{"formula": "Pd5Cu2In2", "sg": "Cmcm", "xc": "phonons alone in PBEsol, at 300 K", "electron MFP at 300 K [nm]": 30.4}
{"formula": "V2CH", "sg": "P3m1", "xc": "phonons alone in PBEsol, at 300 K", "electron MFP at 300 K [nm]": 9.9}